compound & system & functional & remark & result \\
\hline
amorphous In-Ga-Zn-O (In:Ga:Zn = 3:1:2) & Ga atom (bonded to 4 O at 1.81 to 1.85 Å), defect-free, melt-quenched sample 1 & HSE06 on r2SCAN geometries & such values missed their lab check; a learned potential made the glass & quadrupole coupling C_Q of ⁷¹Ga 20.9 MHz \\
amorphous InGaZnO4 (cooled at 270 K/ps) & Ga atom (bonded to 4 O; 3.17 Å from the defect) at interstitial H (charge -1; as H on metal; nearest metals In at 1.8 Å, Zn at 2.0 Å, Zn at 2.5 Å, Ga at 3.2 Å and Zn at 3.2 Å) & r2SCAN & such values missed their lab check; a learned potential made the glass; usually not the lowest form at this charge; includes a lasting rearrangement of the glass & quadrupole coupling C_Q of ⁷¹Ga 15.8 MHz; field-gradient asymmetry η 0.65 \\
amorphous Ga-Zn mixed oxide with a molar Ga-to-Zn ratio of 5:1 & Ga atom (bonded to 5 O at 1.83 to 2.07 Å), defect-free, melt-quenched sample 1 & r2SCAN with semicore states & such values missed their lab check; a learned potential made the glass & quadrupole coupling C_Q of ⁷¹Ga -26.2 MHz \\
amorphous In-Ga-Zn-O (In:Ga:Zn = 2:2:1) & Ga atom (bonded to 4 O at 1.78 to 1.88 Å), defect-free, melt-quenched sample 5 & r2SCAN with semicore states & such values missed their lab check; a learned potential made the glass & quadrupole coupling C_Q of ⁷¹Ga 27.3 MHz \\
amorphous In-Ga mixed oxide with a molar In-to-Ga ratio of 3:1 & Ga atom (bonded to 4 O at 1.83 to 1.88 Å), defect-free, melt-quenched sample 4 & r2SCAN & such values missed their lab check; a learned potential made the glass & quadrupole coupling C_Q of ⁷¹Ga 14.1 MHz; field-gradient asymmetry η 0.58 \\
amorphous In-Ga-Zn-O (In:Ga:Zn = 2:1:2) & Ga atom (bonded to 5 O at 1.84 to 2.28 Å), defect-free, melt-quenched sample 4 & r2SCAN & such values missed their lab check; a learned potential made the glass & quadrupole coupling C_Q of ⁷¹Ga -22.0 MHz; field-gradient asymmetry η 0.83 \\
amorphous Ga-Zn mixed oxide with a molar Ga-to-Zn ratio of 1:1 & Ga atom (bonded to 4 O at 1.78 to 1.85 Å), defect-free, melt-quenched sample 1 & r2SCAN & such values missed their lab check; a learned potential made the glass & quadrupole coupling C_Q of ⁷¹Ga -15.4 MHz; field-gradient asymmetry η 0.79 \\
amorphous Ga2O3 & Ga atom (with a share of the trapped electrons; neighbours O at 1.95, 1.97 and 1.98 Å; nearest metal Ga at 2.46 Å; 2.45 Å from the defect) at an O vacancy holding one H (charge -1; as H on metal; the missing O was bonded to 3 Ga; nearest metals Ga at 1.7 Å, Ga at 1.8 Å, Ga at 2.5 Å, Ga at 3.0 Å and Ga at 3.7 Å) & r2SCAN & such values missed their lab check; a learned potential made the glass; metals trap two of the electrons, and in HSE06 such forms are almost never as stable as charge +1 & quadrupole coupling C_Q of ⁷¹Ga 24.9 MHz; field-gradient asymmetry η 0.35 \\